Relaxed structures from a DFT study of these cases:
- an O vacancy with added 2 H near the interface of Al2O3 on Ga-terminated GaAs(001)
- an O vacancy near the interface of Al2O3 on Ga-terminated GaAs(001)

They can include metastable forms and reference structures, such as a clean host or a free molecule. Learned potentials proposed many of the starting structures, and made any amorphous part.

A periodic cell (Al56As48Ga56H4O94, charge -1, net moment 1 μB), relaxed in r2SCAN:
258
Lattice="11.3358 0 0 0 11.3358 0 -0.0466 0.1965 31.2178" pbc="T T T"
Ga 8.657 8.705 0.173
Ga 2.572 8.821 0.235
Ga 8.156 2.753 0.276
O 1.728 4.09 0.269
Ga 5.788 5.51 0.343
Ga 0.127 11.249 0.323
Ga 5.264 0.473 0.497
Ga 2.863 2.903 0.991
As 9.823 4.286 1.379
As 1.271 7.143 1.474
As 7.075 7.257 1.493
As 4.112 10.042 1.699
As 9.904 10.044 1.749
As 1.348 1.316 1.911
As 6.973 1.443 1.878
As 4.377 4.427 1.965
Ga 8.473 5.722 2.917
Ga 11.23 2.947 2.981
Ga 2.703 5.826 3.04
Ga 5.621 8.59 3
Ga 11.309 8.515 3.055
Ga 8.46 0.026 3.202
Ga 5.713 2.945 3.336
Ga 2.796 11.326 3.292
As 1.346 4.314 4.437
As 9.87 7.093 4.439
As 9.87 1.536 4.498
As 4.189 7.199 4.452
As 7.018 9.927 4.524
As 4.221 1.476 4.607
As 7.158 4.405 4.564
As 1.345 9.895 4.579
Ga 11.281 0.068 5.906
Ga 2.758 2.912 5.931
Ga 11.293 5.709 5.891
Ga 5.617 5.772 5.889
Ga 8.466 8.502 5.903
Ga 5.647 0.041 5.975
Ga 8.501 2.919 5.966
Ga 2.813 8.539 5.963
As 1.369 1.456 7.343
As 7.078 1.477 7.341
As 4.223 4.324 7.302
As 1.393 7.099 7.323
As 9.883 9.954 7.3
As 9.919 4.305 7.365
As 7.041 7.128 7.352
As 4.224 9.955 7.365
Ga 5.633 2.891 8.731
Ga -0.008 8.547 8.72
Ga 8.492 11.373 8.736
Ga 11.302 2.865 8.781
Ga 2.819 5.71 8.751
Ga 8.469 5.698 8.763
Ga 5.644 8.55 8.786
Ga 2.797 11.363 8.766
As 4.244 1.442 10.134
As 1.419 4.274 10.141
As 9.917 7.128 10.126
As 9.896 1.42 10.188
As 7.053 4.274 10.178
As 4.213 7.134 10.186
As 1.397 9.926 10.188
As 7.095 9.967 10.156
Ga 2.799 2.817 11.538
Ga 0.014 5.713 11.53
Ga 8.527 8.546 11.55
Ga 8.448 2.816 11.602
Ga 5.653 5.728 11.582
Ga -0.006 11.348 11.615
Ga 5.676 11.376 11.565
Ga 2.81 8.523 11.662
As 4.197 4.255 12.894
As 9.951 4.254 12.887
As 7.109 7.169 12.95
As 1.438 1.407 13.005
As 9.931 9.905 13.034
As 4.29 9.984 13.002
As 7.041 1.402 13.07
As 1.366 7.071 13.051
Ga 8.588 5.719 14.243
Ga 0.004 2.87 14.347
Ga 5.533 2.883 14.377
Ga 2.79 5.556 14.393
Ga 5.73 8.591 14.421
Ga 0.007 8.528 14.532
Ga 8.49 11.261 14.468
Ga 2.897 11.373 14.468
As 7.099 4.339 15.534
As 4.323 7.007 15.583
As 9.96 1.41 15.754
As 1.341 4.194 15.88
As 9.88 6.988 15.871
As 1.65 9.814 15.882
As 4.136 1.603 15.953
As 7.112 9.917 16.039
Ga 8.306 2.793 16.864
Ga 0.31 0.151 16.993
Ga 5.768 5.719 17.007
Ga 5.812 0.356 17.181
Ga 0.313 5.957 17.316
Ga 8.194 8.01 17.339
Ga 3.026 8.082 17.314
H 1.891 6.812 17.474
Ga 2.389 2.72 17.573
O 7.021 1.728 17.859
H 0.301 7.882 17.946
H 5.019 4.74 17.971
O 6.666 7.117 17.956
O 1.293 1.28 18.198
O 8.709 3.664 18.423
O 11.011 10.602 18.497
O 4.35 8.423 18.61
O 4.745 11.196 18.636
O 11.255 5.077 18.912
O 9.227 8.21 18.934
Al 10.908 8.904 18.882
O 2.817 3.897 18.976
O 2.138 10.098 19.437
Al 7.528 2.425 19.471
Al 5.808 7.636 19.544
Al 1.034 11.407 19.638
Al 10.011 3.878 19.664
Al 3.803 9.747 19.716
Al 5.187 0.749 20.044
O 6.374 3.78 20.055
Al 4.351 4.052 20.065
Al 1.351 4.769 20.113
O 4.867 6.05 20.183
O 1.822 6.637 20.249
O 6.892 0.756 20.302
O 9.105 2.315 20.31
O 0.304 3.192 20.375
O 7.3 6.898 20.428
O 6.121 9.296 20.482
O 4.341 2.211 20.645
Al 8.791 7.758 20.644
O 11.195 8.63 20.63
Al 7.221 5.185 20.804
O 9.027 4.899 20.86
O 10.866 11.318 20.879
Al 3.417 6.701 20.998
O 1.81 0.989 21.073
O 3.819 8.439 21.099
O 4.265 10.994 21.148
Al 7.302 10.537 21.232
O 3.027 4.669 21.261
O 8.694 9.4 21.276
Al 9.706 1.181 21.403
Al 0.524 7.112 21.391
Al 0.868 2.301 21.742
O 0.283 5.33 21.66
Al 10.366 9.841 21.678
Al 3.398 1.152 21.766
O 9.815 7.136 22.083
Al 4.994 9.309 22.167
O 8.513 0.317 22.26
Al 9.962 5.285 22.397
O 6.712 5.218 22.517
O 10.726 1.914 22.667
O 2.085 2.859 22.896
O 3.488 6.58 22.887
O 6.418 10.374 22.866
Al 2.906 4.553 23.04
O 1.001 7.722 23.01
O 5.992 7.904 23.021
O 6.631 2.147 23.27
O 8.979 3.897 23.343
Al 5.346 6.219 23.302
O 3.945 0.884 23.429
O 10.704 9.722 23.404
Al 7.192 3.826 23.515
O 3.668 9.441 23.549
O 4.568 4.416 23.608
Al 7.612 0.395 23.778
Al 10.604 7.633 23.844
Al 2.606 7.953 23.771
Al 9.803 2.511 24.05
O 10.617 5.842 24.042
Al 7.081 8.918 24.062
O 1.461 0.741 24.306
Al 5.282 1.655 24.265
Al 3.044 10.926 24.433
Al 0.354 10.726 24.508
Al 1.506 2.637 24.649
O 1.984 4.526 24.608
O 8.194 10.233 24.591
O 8.753 7.847 24.686
O 8.72 1.436 24.869
O 11.123 3.124 25.014
O 1.732 9.732 25.026
O 5.256 6.319 25.062
O 6.373 0.551 25.224
O 6.764 4.235 25.165
Al 4.95 4.491 25.387
Al 10.866 4.851 25.428
O 4.614 2.684 25.502
O 2.312 7.232 25.471
Al 9.45 9.421 25.496
O 10.991 8.182 25.597
O 6.066 8.989 25.609
O 10.575 10.814 25.851
O 3.95 11.423 25.921
Al 2.227 5.523 26.057
Al 1.307 8.498 26.232
O 9.369 5.156 26.349
Al 5.823 7.363 26.323
Al 7.756 1.189 26.437
O 2 2.345 26.403
Al 5.613 10.557 26.36
Al 8.942 7.134 26.504
Al 3.669 1.751 26.603
Al 7.57 4.604 26.706
O 3.741 4.906 26.668
O 0.604 5.292 26.782
O 7.312 6.535 26.797
O 7.902 2.82 27.062
O 8.853 8.944 27.102
O 6.652 0.181 27.619
O 4.603 7.258 27.591
Al 10.51 11.111 27.577
O 9.046 0.709 27.821
Al 0.841 2.321 27.798
O 6.049 4.556 27.824
O 2.066 9.038 27.76
O 4.801 9.867 27.838
O 0.678 0.576 28.038
O 10.659 3.185 28.013
O 9.907 6.942 28.013
Al 10.386 5.207 28.119
O 4.334 1.7 28.213
Al 4.512 5.565 28.281
Al 8.997 2.689 28.449
Al 3.728 8.563 28.385
O 10.988 9.721 28.525
O 8.634 4.54 28.792
Al 9.634 8.572 28.772
Al 4.826 11.339 28.768
Al 1.408 10.371 28.923
O 1.848 2.855 29.141
O 3.046 5.39 29.152
Al 7.682 11.474 29.223
Al 6.954 4.884 29.312
O 3.011 11.311 29.293
Al 3.129 1.736 29.54
O 0.103 5.373 29.593
O 8.409 9.856 29.722
Al 1.712 4.593 29.814
O 5.692 6.067 29.751
O 8.271 1.865 29.89
O 3.511 8.489 30.064
O 6 11.462 30.085
H 10.759 0.951 30.411
O 9.781 7.742 30.479
O 1.17 10.141 30.706
O 6.886 4.225 30.938
O 3.946 1.979 31.057
Ga 10.852 6.277 31.149

A periodic cell (Al56As48Ga56H4O94, charge -1, net moment 1 μB), relaxed in r2SCAN:
258
Lattice="11.3358 0 0 0 11.3358 0 -0.0466 0.1965 31.2178" pbc="T T T"
Ga 8.658 8.707 0.172
Ga 2.569 8.824 0.232
Ga 8.156 2.755 0.275
O 1.724 4.091 0.271
Ga 5.788 5.513 0.344
Ga 0.126 11.254 0.322
Ga 5.263 0.475 0.497
Ga 2.863 2.906 0.99
As 9.824 4.288 1.379
As 1.27 7.146 1.472
As 7.076 7.26 1.494
As 4.112 10.044 1.698
As 9.903 10.049 1.747
As 1.349 1.32 1.912
As 6.973 1.447 1.877
As 4.376 4.431 1.965
Ga 8.475 5.726 2.918
Ga 11.232 2.952 2.983
Ga 2.703 5.831 3.039
Ga 5.623 8.595 3.001
Ga 11.31 8.52 3.054
Ga 8.461 0.031 3.201
Ga 5.714 2.949 3.334
Ga 2.799 11.33 3.293
As 1.349 4.32 4.438
As 9.874 7.098 4.439
As 9.872 1.54 4.497
As 4.191 7.203 4.45
As 7.021 9.932 4.525
As 4.224 1.48 4.607
As 7.16 4.409 4.562
As 1.348 9.899 4.577
Ga 11.285 0.072 5.905
Ga 2.762 2.917 5.932
Ga 11.296 5.715 5.894
Ga 5.621 5.777 5.888
Ga 8.47 8.506 5.904
Ga 5.651 0.046 5.977
Ga 8.505 2.923 5.966
Ga 2.817 8.544 5.962
As 1.374 1.461 7.341
As 7.082 1.483 7.341
As 4.229 4.329 7.302
As 1.399 7.106 7.324
As 7.045 7.132 7.35
As 9.889 9.958 7.3
As 9.921 4.31 7.364
As 4.228 9.96 7.364
Ga 5.639 2.897 8.735
Ga -0.002 8.552 8.724
Ga 8.499 11.378 8.736
Ga 11.307 2.87 8.778
Ga 2.828 5.718 8.752
Ga 8.472 5.702 8.764
Ga 5.65 8.555 8.784
Ga 2.802 11.369 8.765
As 4.251 1.444 10.132
As 1.425 4.281 10.134
As 9.922 7.13 10.124
As 9.902 1.427 10.183
As 7.059 4.28 10.182
As 4.225 7.14 10.187
As 1.404 9.934 10.189
As 7.101 9.97 10.15
Ga 2.807 2.826 11.529
Ga 0.022 5.717 11.529
Ga 8.532 8.549 11.549
Ga 8.456 2.819 11.605
Ga 5.662 5.735 11.593
Ga -0.007 11.352 11.615
Ga 5.688 11.38 11.564
Ga 2.822 8.531 11.663
As 4.199 4.259 12.892
As 9.963 4.252 12.885
As 1.444 1.417 12.99
As 1.372 7.083 13.041
As 7.127 7.172 12.958
As 9.924 9.916 13.031
As 4.308 9.989 13.002
As 7.054 1.401 13.071
Ga 8.622 5.726 14.254
Ga 0.009 2.862 14.352
Ga 5.552 2.891 14.368
Ga 2.778 5.556 14.386
Ga 5.756 8.608 14.435
Ga 2.91 11.395 14.449
Ga 0.007 8.542 14.518
Ga 8.48 11.248 14.494
As 7.121 4.337 15.528
As 4.356 6.982 15.548
As 9.967 1.398 15.766
As 1.673 9.82 15.839
As 4.151 1.619 15.943
As 1.31 4.224 15.872
As 9.898 7.02 15.867
As 7.13 9.894 16.082
Ga 8.301 2.777 16.865
Ga 0.347 0.153 16.979
Ga 5.784 5.703 17.006
Ga 5.798 0.338 17.183
Ga 3.062 8.001 17.287
Ga 0.294 6.006 17.355
H 1.927 6.696 17.431
Ga 8.266 7.968 17.435
Ga 2.419 2.781 17.531
O 7 1.723 17.861
H 5.011 4.717 17.947
O 6.651 7.096 17.956
H 0.365 7.851 18.053
O 1.365 1.317 18.169
O 8.699 3.651 18.423
O 11.167 10.61 18.523
O 4.345 8.415 18.62
O 4.691 11.195 18.642
O 11.254 5.051 18.914
O 9.254 8.019 18.936
O 2.818 3.917 18.973
Al 0.569 9.074 19.039
Al 7.51 2.428 19.472
Al 5.811 7.614 19.537
O 2.07 10.058 19.486
Al 1.03 0.228 19.634
Al 9.996 3.878 19.663
Al 3.834 9.741 19.728
Al 5.165 0.756 20.045
O 6.366 3.794 20.055
Al 4.348 4.079 20.062
Al 1.341 4.758 20.109
O 4.83 6.048 20.175
O 6.87 0.746 20.296
O 9.074 2.329 20.332
O 1.789 6.65 20.258
O 0.287 3.163 20.366
O 7.259 6.906 20.481
O 6.071 9.303 20.482
Al 8.801 7.739 20.576
O 4.341 2.23 20.651
O 0.011 8.68 20.685
Al 7.218 5.189 20.816
O 9.02 4.905 20.866
O 10.87 11.369 20.873
Al 3.391 6.704 21.003
O 1.822 1.029 21.067
O 3.776 8.45 21.111
O 4.217 11.01 21.139
O 8.704 9.391 21.228
Al 7.302 10.521 21.218
O 3.004 4.674 21.262
Al 9.688 1.195 21.416
Al 0.485 7.092 21.429
Al 10.378 9.847 21.616
O 0.293 5.287 21.683
Al 3.399 1.191 21.785
Al 0.851 2.317 21.761
O 9.876 7.143 22.032
Al 4.982 9.297 22.177
O 8.499 0.308 22.253
Al 9.959 5.278 22.396
O 6.697 5.207 22.527
O 10.714 1.922 22.684
O 2.088 2.854 22.904
O 3.48 6.579 22.891
O 6.411 10.364 22.857
Al 2.889 4.565 23.043
O 1 7.686 23.049
O 5.975 7.899 23.027
O 6.621 2.143 23.272
O 8.97 3.895 23.347
Al 5.336 6.212 23.306
O 3.943 0.884 23.437
O 10.699 9.724 23.368
Al 7.185 3.82 23.519
O 4.549 4.413 23.614
O 3.663 9.439 23.56
Al 7.601 0.391 23.771
Al 10.603 7.649 23.837
Al 2.602 7.95 23.785
O 10.584 5.852 24.04
Al 9.792 2.515 24.065
Al 7.075 8.914 24.059
O 1.452 0.74 24.3
Al 5.278 1.655 24.273
Al 3.033 10.925 24.437
Al 0.339 10.721 24.485
O 1.963 4.533 24.611
O 8.182 10.234 24.589
Al 1.497 2.636 24.656
O 8.743 7.851 24.672
O 8.707 1.434 24.87
O 11.116 3.129 25.022
O 1.718 9.732 25.023
O 5.246 6.314 25.066
O 6.364 0.546 25.225
O 6.753 4.229 25.168
Al 4.94 4.489 25.39
Al 10.861 4.86 25.423
O 4.608 2.682 25.51
O 2.311 7.237 25.489
Al 9.437 9.424 25.493
O 10.978 8.187 25.596
O 6.06 8.986 25.609
O 10.567 10.815 25.838
O 3.939 11.42 25.926
Al 2.219 5.526 26.063
Al 1.295 8.503 26.234
O 9.363 5.156 26.348
Al 5.817 7.362 26.322
Al 7.747 1.187 26.437
O 1.994 2.344 26.405
Al 5.606 10.553 26.36
Al 8.938 7.134 26.498
Al 3.662 1.748 26.607
Al 7.563 4.604 26.705
O 3.731 4.903 26.672
O 0.594 5.298 26.783
O 7.307 6.534 26.792
O 7.896 2.819 27.062
O 8.843 8.944 27.098
O 6.645 0.18 27.62
O 4.599 7.257 27.593
Al 10.505 11.111 27.565
O 9.04 0.706 27.818
Al 0.835 2.321 27.801
O 6.044 4.558 27.826
O 2.06 9.042 27.76
O 4.796 9.866 27.839
O 0.671 0.576 28.035
O 10.654 3.186 28.015
O 9.9 6.943 28.01
Al 10.381 5.208 28.117
O 4.33 1.701 28.216
Al 4.507 5.565 28.283
Al 8.992 2.69 28.448
Al 3.721 8.563 28.384
O 10.982 9.721 28.517
O 8.629 4.541 28.792
Al 9.627 8.573 28.768
Al 4.823 11.339 28.768
Al 1.402 10.374 28.921
O 1.843 2.854 29.143
O 3.042 5.39 29.156
Al 7.679 11.474 29.221
Al 6.95 4.886 29.312
O 3.005 11.312 29.293
Al 3.125 1.736 29.542
O 0.099 5.375 29.592
O 8.405 9.856 29.721
Al 1.706 4.594 29.815
O 5.689 6.069 29.753
O 8.269 1.865 29.889
O 3.506 8.489 30.063
O 5.998 11.462 30.086
H 10.76 0.959 30.412
O 9.779 7.744 30.477
O 1.164 10.142 30.704
O 6.886 4.228 30.939
O 3.944 1.981 31.058
Ga 10.85 6.28 31.147

A periodic cell (Al56As48Ga56H4O94, charge +2), relaxed in r2SCAN:
258
Lattice="11.3358 0 0 0 11.3358 0 -0.0466 0.1965 31.2178" pbc="T T T"
Ga 8.661 8.694 0.175
Ga 8.163 2.739 0.273
O 1.761 4.108 0.256
Ga 5.787 5.489 0.338
Ga 2.569 8.816 0.252
Ga 0.122 11.248 0.323
Ga 5.267 0.469 0.509
Ga 2.866 2.906 0.997
As 9.814 4.284 1.391
As 1.259 7.143 1.483
As 7.058 7.256 1.486
As 4.1 10.05 1.715
As 9.892 10.051 1.75
As 1.334 1.33 1.912
As 6.968 1.452 1.886
As 4.372 4.434 1.977
Ga 8.454 5.73 2.916
Ga 11.217 2.954 2.993
Ga 2.69 5.833 3.044
Ga 5.605 8.594 3.003
Ga 11.293 8.523 3.055
Ga 8.447 0.031 3.204
Ga 5.704 2.954 3.342
Ga 2.778 11.341 3.297
As 9.846 7.11 4.447
As 9.847 1.549 4.511
As 1.325 4.333 4.452
As 4.161 7.215 4.468
As 6.995 9.941 4.533
As 4.2 1.494 4.617
As 7.137 4.422 4.575
As 1.32 9.913 4.585
Ga 11.256 0.083 5.907
Ga 2.733 2.932 5.932
Ga 11.262 5.728 5.896
Ga 5.588 5.787 5.889
Ga 8.439 8.516 5.902
Ga 5.621 0.058 5.977
Ga 8.475 2.937 5.971
Ga 2.783 8.564 5.971
As 4.188 4.348 7.32
As 1.347 7.134 7.345
As 9.847 9.977 7.312
As 1.337 1.482 7.352
As 7.04 1.505 7.359
As 9.88 4.331 7.383
As 7.005 7.151 7.36
As 4.19 9.988 7.385
Ga 8.456 0.061 8.734
Ga 5.59 2.916 8.741
Ga 2.781 5.746 8.746
Ga 11.27 8.573 8.737
Ga 2.763 0.07 8.769
Ga 11.264 2.886 8.773
Ga 8.419 5.722 8.764
Ga 5.611 8.577 8.78
As 1.364 4.317 10.14
As 4.194 1.486 10.173
As 9.851 1.45 10.201
As 7.001 4.308 10.204
As 4.177 7.17 10.196
As 9.833 7.165 10.16
As 1.354 9.967 10.197
As 7.049 10.003 10.168
Ga 2.752 2.902 11.54
Ga 11.277 5.739 11.509
Ga 8.392 2.837 11.596
Ga 5.596 5.763 11.596
Ga 2.776 8.577 11.641
Ga 8.434 8.58 11.585
Ga 5.634 11.404 11.566
Ga 11.279 11.374 11.609
As 9.881 4.29 12.898
As 1.384 1.475 12.991
As 4.132 4.33 12.956
As 1.321 7.101 13.017
As 6.982 7.231 13.028
As 4.258 10.007 13.028
As 6.986 1.432 13.091
As 9.872 9.937 13.058
Ga 8.464 5.727 14.212
Ga 11.251 2.881 14.33
Ga 2.915 0.168 14.389
Ga 5.491 2.931 14.373
Ga 2.744 5.701 14.418
Ga -0.009 8.539 14.463
Ga 8.413 11.277 14.474
Ga 5.544 8.576 14.566
As 6.973 4.43 15.573
As 1.545 10.016 15.747
As 9.846 1.47 15.764
As 9.803 7.029 15.839
As 1.351 4.166 15.866
As 3.987 7.161 15.903
As 4.138 1.632 15.981
As 7.065 9.929 16.082
Ga 8.225 2.888 16.862
Ga 0.201 0.244 16.969
Ga 11.169 5.497 17.13
Ga 5.603 5.776 17.058
Ga 5.838 0.406 17.221
Ga 8.154 8.016 17.343
Ga 2.916 8.909 17.517
Ga 2.406 2.69 17.581
O 7.01 1.79 17.876
O 6.654 7.103 17.97
H 4.992 4.694 18.05
H 0.81 7.83 18.077
O 1.289 1.25 18.192
O 8.761 3.713 18.405
O 11.166 10.449 18.421
O 4.406 8.508 18.599
O 4.798 11.293 18.694
Al 10.994 8.774 18.819
O 11.26 5.038 18.895
O 9.366 8.033 18.874
O 2.768 3.893 18.999
O 2.381 10.017 19.18
Al 7.528 2.438 19.491
H 1.811 7.369 19.458
Al 5.827 7.642 19.538
Al 1.139 11.306 19.551
Al 10.006 3.847 19.691
Al 4.097 9.814 19.808
Al 4.377 4.115 20.031
Al 5.2 0.868 20.112
O 6.404 3.811 20.05
Al 1.357 4.635 20.101
O 4.872 6.079 20.168
O 1.876 6.761 20.216
O 6.91 0.803 20.322
O 9.108 2.326 20.306
O 0.308 3.136 20.387
O 7.313 6.914 20.428
O 6.085 9.342 20.421
Al 8.836 7.715 20.602
O -0.025 8.651 20.579
O 4.33 2.312 20.69
O 9.064 4.924 20.85
Al 7.256 5.195 20.819
O 10.892 11.32 20.764
O 1.873 0.873 21.002
Al 3.507 6.719 21.103
O 3.872 8.464 21.129
O 8.728 9.389 21.124
O 2.997 4.782 21.242
Al 7.319 10.536 21.21
O 4.298 11.076 21.18
Al 9.721 1.154 21.36
Al 0.458 7.136 21.459
O 0.334 5.352 21.555
Al 10.382 9.858 21.613
Al 0.886 2.154 21.698
Al 3.392 1.236 21.841
O 9.904 7.143 22.025
O 8.564 0.251 22.223
Al 5.035 9.28 22.281
Al 10.009 5.251 22.387
O 6.768 5.208 22.523
O 10.756 1.837 22.638
O 2.178 2.757 22.785
O 6.468 10.341 22.843
O 3.545 6.602 22.927
Al 2.966 4.505 23.029
O 1.047 7.696 23.02
O 6.053 7.876 23.031
O 6.676 2.115 23.261
O 9.036 3.854 23.294
O 10.764 9.71 23.323
Al 5.407 6.192 23.351
O 3.992 0.87 23.463
Al 7.241 3.794 23.514
O 4.62 4.406 23.596
O 3.727 9.423 23.59
Al 7.665 0.35 23.771
Al 2.627 7.962 23.842
Al 10.632 7.627 23.876
Al 9.844 2.462 24.026
O 10.666 5.818 23.995
Al 7.151 8.858 24.105
O 1.497 0.701 24.269
Al 5.347 1.616 24.292
Al 0.387 10.678 24.485
Al 3.089 10.912 24.463
Al 1.551 2.587 24.632
O 2.026 4.453 24.551
O 8.262 10.187 24.559
O 8.797 7.808 24.671
O 8.765 1.393 24.844
O 11.168 3.099 24.956
O 1.773 9.677 25.002
O 6.818 4.224 25.15
O 5.299 6.296 25.09
O 6.431 0.495 25.214
Al 5.009 4.461 25.414
Al 10.871 4.816 25.405
O 4.676 2.659 25.511
O 2.317 7.191 25.486
Al 9.482 9.397 25.534
O 11.025 8.182 25.585
O 6.117 8.962 25.623
O 10.619 10.785 25.837
O 3.993 11.406 25.938
Al 2.243 5.467 26.036
O 9.386 5.149 26.31
Al 1.333 8.473 26.264
Al 7.8 1.148 26.438
O 2.033 2.314 26.381
Al 5.852 7.344 26.359
Al 5.655 10.529 26.395
Al 8.957 7.096 26.526
Al 3.712 1.741 26.619
O 3.753 4.862 26.639
Al 7.604 4.573 26.723
O 0.622 5.244 26.736
O 7.334 6.51 26.82
O 7.926 2.786 27.03
O 8.862 8.903 27.103
O 4.608 7.238 27.589
Al 10.553 11.105 27.571
O 6.702 11.486 27.614
O 9.091 0.701 27.8
Al 0.867 2.311 27.791
O 6.038 4.529 27.783
O 2.095 9.029 27.767
O 4.826 9.842 27.858
O 0.715 0.565 28.029
O 10.674 3.173 27.987
O 9.951 6.919 28.003
Al 10.397 5.176 28.116
O 4.353 1.672 28.232
Al 4.493 5.542 28.266
Al 9.013 2.653 28.429
Al 3.746 8.535 28.409
O 11.012 9.699 28.503
O 8.61 4.521 28.721
Al 9.657 8.553 28.784
Al 4.81 11.303 28.806
Al 1.426 10.356 28.94
O 1.869 2.853 29.129
O 2.983 5.427 29.066
Al 7.687 11.454 29.237
Al 6.931 4.845 29.289
O 3.016 11.297 29.318
Al 3.137 1.728 29.554
O 0.084 5.338 29.599
O 5.65 6.005 29.736
O 8.43 9.842 29.717
Al 1.71 4.593 29.8
O 8.28 1.85 29.876
O 3.521 8.492 30.086
O 6.008 11.444 30.096
H 10.768 0.944 30.396
O 9.783 7.725 30.478
O 1.164 10.13 30.715
O 6.906 4.219 30.925
O 3.951 1.977 31.07
Ga 10.852 6.259 31.157
